Computed values

V (Im-3m) was studied in optB86b-vdW, where its C33 equals 276 GPa, its C44 equals 15.4 GPa and its C66 equals 15.4 GPa. Experiment gives it a C44 of 42.6 GPa (bcc, 298 K).